When the reaction O-H* + ZnEt2 → O-ZnEt* + C2H6 (first ligand exchange) on hydroxylated monoclinic ZrO2(-111), with 4.5 bridging OH per nm² (1.33 nm² cell) is calculated with HSE06-D3(BJ)//r2SCAN+rVV10, the calculated HOMO–LUMO gap of the thin slab before reaction (including surface states) is 5.55 eV, the E<sub>HOMO</sub> − E<sub>vac</sub> of the slab before the reaction step is -7.23 eV, the energy of the slab's lowest unoccupied state relative to the vacuum level before reaction is -1.69 eV, the calculated E<sub>gap</sub> (thin slab, incl. surface states, after reaction, any gas product removed) is 5.18 eV, the vacuum-referenced highest occupied level of the reacted slab once any volatile product has desorbed is -6.79 eV and the post-reaction slab LUMO (vs. vacuum, any volatile product removed) is -1.60 eV.